Simulation summary

orthorhombic Ca$_{2}$CeO$_{4}$ (Pbam, #55) | HSE06, with a core hole and no reference | average O 1s binding energy (HSE06, core hole) 526.05 eV
Ho2Sn2O7 (Fd-3m) | HSE06, with a core hole and no reference | average O 1s binding energy (HSE06, core hole) 526.70 eV
tetragonal GaTiTaO$_{6}$ (P4$_{2}$nm, #102) | HSE06, with a core hole and no reference | average O 1s binding energy (HSE06, core hole) 526.91 eV
BaCeO3 (Pnma) | HSE06, with a core hole and no reference | average O 1s binding energy (HSE06, core hole) 525.70 eV
Ti9SnO20 (C2/m) | HSE06, with a core hole and no reference | average O 1s binding energy (HSE06, core hole) 526.74 eV